Calculations on the (11-20) V4AuSiC2 surface (space group P-6m2, #187) (t_film = 4.4 Å) with DFT (r2SCAN) yield a density of states within about 0.2 eV of the Fermi energy of 0.561 states/eV per atom. Calculations on a (10-10) thin film of La2Pd6Al (thickness ≈ 10 Å, indices referred to the ordered cell) with DFT (r2SCAN) yield a density of states within about 0.2 eV of the Fermi energy of 0.424 states/eV per atom. With r²SCAN+D3(BJ)-ATM, we obtain for the (100) surface of Ag2Zn8Ga (space group C2/m) (13.4 Å film) a density of states within about 0.2 eV of the Fermi energy of 0.288 states/eV per atom. With r²SCAN+SOC, we obtain for the (100) surface of Hf2Ta3Si4 (space group P21/c) (12.8 Å film) (remark: doubtful: the average over energy may be far from the value at the Fermi level itself, and can even change the other way) a density of states within about 0.2 eV of the Fermi energy of 0.358 states/eV per atom. Calculations on Ti2Te (space group I4/mmm, #139) with r²SCAN+SOC yield a density of states within about 0.2 eV of the Fermi energy of 0.683 states/eV per atom and a Fermi-surface average of v_F of 4.093 10⁵ m/s. Calculations on the (001) AuSn2 surface (space group C2/c, #15) (t_film = 10.7 Å) with DFT (r2SCAN) (remark: doubtful) yield a density of states within about 0.2 eV of the Fermi energy of 0.475 states/eV per atom. Calculations on the (001) TiRh surface (space group Cmcm, #63) (t_film = 8.5 Å) with hybrid DFT (HSE06) yield a density of states within about 0.2 eV of the Fermi energy of 0.469 states/eV per atom. With DFT (r2SCAN), we obtain for a (110) thin film of Sc4PdIn3 (~9 Å thick, indexed on the ordered crystal's axes, outermost In replaced by Al) a density of states within about 0.2 eV of the Fermi energy of 0.733 states/eV per atom. With DFT (PBEsol), we obtain for the (11-20) EuAuAs surface (space group P63/mmc, #194) (t_film = 6.6 Å) a density of states within about 0.2 eV of the Fermi energy of 2.236 states/eV per atom, a spin polarization P close to the Fermi level of 91.44 % and a largest single-site spin moment (m_max) of 6.813 μB. With DFT-LDA, we obtain for MgRhZn (space group I4/mmm, #139) a density of states within about 0.2 eV of the Fermi energy of 0.435 states/eV per atom. With hybrid DFT (HSE06), we obtain for the (010) Ba3Sr2Pt surface (space group Immm, #71) (t_film = 12.3 Å) a density of states within about 0.2 eV of the Fermi energy of 0.852 states/eV per atom. Calculations on TiPt2Ga (space group P63/mmc, #194) with TASK yield a density of states within about 0.2 eV of the Fermi energy of 0.453 states/eV per atom. Calculations on NbRhAu (space group I4mm) with r²SCAN+D3(BJ) yield a density of states within about 0.2 eV of the Fermi energy of 0.574 states/eV per atom and a Fermi-surface average of v_F of 3.878 10⁵ m/s. Calculations on a (11-20) thin film of Ti2SnN (~8 Å thick, indexed on the ordered crystal's axes, outermost Sn replaced by Ge) with DFT (PBEsol) yield a density of states within about 0.2 eV of the Fermi energy of 0.630 states/eV per atom, a spin polarization P close to the Fermi level of -2.31 % and a largest single-site spin moment (m_max) of 0.044 μB. Calculations on the (100) LuMn2Ge2 surface (space group I4/mmm, #139) (t_film = 5.8 Å) with hybrid DFT (HSE06) yield a density of states within about 0.2 eV of the Fermi energy of 0.441 states/eV per atom, a spin polarization P close to the Fermi level of 8.70 % and a largest single-site spin moment (m_max) of 3.768 μB. With SOGGA, we obtain for a (10-11) thin film of MgAg3Ga3 (~13 Å thick, indexed on the ordered crystal's axes, outermost Ag replaced by Zn) (remark: doubtful) a density of states within about 0.2 eV of the Fermi energy of 0.353 states/eV per atom. With r²SCAN+SOC, we obtain for the (100) surface of SrPd2Sb (space group Pnma) (11.6 Å film) a density of states within about 0.2 eV of the Fermi energy of 0.531 states/eV per atom. With BEEF-vdW, we obtain for the (110) Ti2TaMo3 surface (space group P4mm, #99) (t_film = 8.9 Å) a density of states within about 0.2 eV of the Fermi energy of 1.002 states/eV per atom. With DFT (r2SCAN), we obtain for CaInAs (space group P4/nmm, #129) a density of states within about 0.2 eV of the Fermi energy of 0.276 states/eV per atom. With HLE17, we obtain for the (001) Ta6WC7 surface (space group C2/m, #12) (t_film = 13.9 Å) a density of states within about 0.2 eV of the Fermi energy of 0.343 states/eV per atom. Calculations on the (100) surface of ZrCuGa (space group Pnma) (12.9 Å film) with DFT-LDA yield a density of states within about 0.2 eV of the Fermi energy of 0.859 states/eV per atom. With HISS, we obtain for the (010) MgCoGa2 surface (space group P21/c, #14) (t_film = 10.7 Å) a density of states within about 0.2 eV of the Fermi energy of 0.295 states/eV per atom. Calculations on the (100) MnFe5Ni6 surface (space group C2/m, #12) (t_film = 6.1 Å) with DFT (PBEsol) yield a density of states within about 0.2 eV of the Fermi energy of 1.166 states/eV per atom, a spin polarization P close to the Fermi level of -33.56 % and a largest single-site spin moment (m_max) of 2.789 μB. With DFT (PBEsol), we obtain for the (100) V3W2Mo3 surface (space group Immm, #71) (t_film = 6.1 Å) a density of states within about 0.2 eV of the Fermi energy of 1.029 states/eV per atom.